Computed values

compound	space group	theory	remark	ΔH_mix relative to LuN (Fm-3m) and LaN (Fm-3m) [meV per atom]
La₃LuN₄	Pm-3m	optB88-vdW	doubtful: it includes the strain energy of another functional's geometry	134.4